Computed values

formula; space group; theory; ratio of coherence conductivity κ_c to total lattice thermal conductivity κ_L at room temperature (BTE with the r2SCAN functional) [%]; max-to-min anisotropy ratio of the phonon thermal conductivity at room temperature from r²SCAN BTE calculations; worst-direction phonon thermal conductivity k_ph at room temperature (Boltzmann transport, r2SCAN) [W m-1 K-1]; mean fractional phonon linewidth at room temperature from r²SCAN Boltzmann transport calculations [%]; mean phonon thermal conductivity at room temperature calculated with the r2SCAN functional [W m-1 K-1]
rhombohedral WSc6O12; R-3; Boltzmann equation in r2SCAN; 14.00; 1.31; 5.41; 2.60; 5.97